BEEF-vdW gives trigonal LaGa2Ge2 (lanthanum gallium germanide) (P-3m1, #164) an atomic volume of 24 Å³/atom.
HSE06+D3(BJ) predicts that trigonal S3 Se5 W4 (P3m1, #156) has a calculated VBM–CBM gap of 1.0 eV.
HSE06 gives rhombohedral Cd7 S2 Se3 Te2 (R3m, #160) a calculated direct band gap of 0.799 eV and a direction-averaged hole mass m_h (harmonic mean) of 0.314 m0.
PBEsol gives tetragonal Ag1 Ba1 Hf1 Na1 Se4 (I-4, #82) (remark: without LO-TO splitting) a top zone-centre optical mode of 231 cm-1.
PBEsol gives cubic Ca3 Cl3 Sb1 (Pm-3m, #221) a mean high-frequency relative permittivity of 4.745, an orientationally averaged refractive index in the long-wavelength limit of 2.178 and an optical birefringence (extraordinary minus ordinary) of 0.000.
r2SCAN+D3(BJ) gives zinc-blende magnesium selenide (+2.4% (111) biaxial strain, out-of-plane dimension fixed) an E_strained − E_unstrained of 10.69 meV atom⁻¹ and a ⟨σ_∥⟩ (tension positive) of 2.631 GPa.
MACE-MPA-0+D3(BJ) (machine-learned potential) gives In2Br4ICl (Cm) an incompressibility of 12 GPa.
PET-OMat-S (machine-learned potential) gives hexagonal Nb2ZnC (niobium zinc carbide) (P6_3/mmc, #194) (remark: without LO-TO splitting) a top zone-centre optical mode of 640 cm-1.
r2SCAN predicts that titania-II ((001) biaxial strain, ε = -1.5%) has a lowest Γ-point phonon frequency excluding acoustic modes (imaginary reported as negative) of 155.4 cm-1, a mean high-frequency relative permittivity of 6.742 and an orientationally averaged refractive index in the long-wavelength limit of 2.596. As measured, unstrained TiO2 (anatase, I41/amd) has a refractive index of 2.49 (visible). As measured, unstrained TiO2 (rutile, P42/mnm) has an electronic permittivity of 7.37 (weighted mean over directions).
r2SCAN predicts that hexagonal C1 F1 La1 O3 (P-62m, #189) (shear strain of +3.6% between the [0001] and [11-20] directions) has an ε_s of 13.
N12 gives Ba4SeTe3 (Cmmm) (-1.6% biaxial strain in the (001) plane) a mean high-frequency relative permittivity of 5.842 and an orientationally averaged refractive index in the long-wavelength limit of 2.417.
r2SCAN predicts that CaBiO3 (R3) (at 5 GPa) has an ε_s of 17.
r2SCAN-L gives Fe2P-type Pt2Ge (P-62m, #189) a calculated VBM–CBM gap of 0.0 eV.
HSE12s gives tetragonal LaNiRuSn2 intermetallic (I-4m2, #119) (remark: without LO-TO splitting) a top zone-centre optical mode of 249 cm-1.
PBEsol predicts that tetragonal AuGaS2 (gold gallium sulfide) (I-42d, #122) has an atomic volume of 21 Å³/atom.
r2SCAN+D3(BJ) predicts that trigonal Ga1 In1 Se1 Te1 (P3m1, #156) ((0001) biaxial strain, ε = -0.5%) (remark: without LO-TO splitting) has a top zone-centre optical mode of 259 cm-1.